Simulation summary

With PBEsol, we obtain for ordered Hf$_{0.5}$Zr$_{0.5}$Si$_{0.75}$Ge$_{0.25}$O$_{4}$ [P-4m2] a crystallographic density D$_{x}$ of 5.982 g/cm3, a ⟨d$_{NN}$⟩ of 1.735 Å, a cell length a of 6.614 Å, a unit-cell edge length c of 6.043 Å, an average distance between Si and its 4 nearest neighbours of 1.636 Å and an average distance between Ge and its 4 nearest neighbours of 1.736 Å.
With PET-OMat-S (machine-learned potential), we obtain for copper at the palladium position in PdPtSi [I-4m2] (1-in-8 replacement) a ΔE$_{sub}$ of 1.04 eV.